Computed values

- Cs<sub>4</sub>Ag<sub>2</sub>PAs (Amm2): DSH calculated band gap 2.11 eV
- CuPd2Sn (Fm-3m), on the lattice of HfPd2Sn: PBEsol+D3(BJ)-ATM calculated band gap 0.00 eV
- ScGa<sub>2</sub>AlN<sub>4</sub> (P-42m), -0.8% biaxial strain in the (100) plane: PBE0 calculated band gap 4.54 eV
- Ga5P2As2Sb (R3m): PBE0 calculated band gap 1.18 eV
- Ca<sub>2</sub>Rh<sub>2</sub>Ag (Immm): HSE06 calculated band gap 0.00 eV
- Mg<sub>2</sub>Hg<sub>2</sub>Se<sub>3</sub>Te (R3m), +1% biaxial strain in the (11-20) plane: r2SCANh calculated band gap 0.81 eV
- tetragonal platinum(II) sulfide: HSE06 calculated band gap 1.64 eV; vs experiment: band gap 0.64 eV (tetragonal, B17, polycrystal, thermal gap, p-type)
- CsNaSe (P-6m2): AM05 calculated band gap 1.74 eV
- CsK<sub>2</sub>InCl<sub>6</sub> (R-3): vdW-DF3-opt1 calculated band gap 3.74 eV
- lithium superoxide (P2<sub>1</sub>/c): r2SCANh calculated band gap 1.59 eV
- ScGaAlN<sub>3</sub> (I4mm), at 16 GPa: HSE06 calculated band gap 1.84 eV
- TiSiO4 (I41/amd): DD-r2SCANH calculated band gap 4.69 eV
- Ca<sub>2</sub>AuP (Fm-3m), on the lattice of Ba2AuP: PBEsol calculated band gap 0.15 eV
- ScRhAu<sub>2</sub> (P4/mmm), -1.5% uniaxial strain along [110]: HSE06 calculated band gap 0.00 eV
- Sc<sub>4</sub>Te<sub>3</sub>SeS<sub>3</sub> (C2): vdW-DF-cx calculated band gap 0.80 eV
- CuAgHgGeSe<sub>3</sub>Te (P1): HISS (remark: doubtful) calculated band gap 0.79 eV